DFT results

r²SCAN+U, by a search for non-collinear orders predicts that AgCr$_{3}$O$_{8}$ (C2/m) has a net moment with spins free to turn of 0.00 μB per formula unit.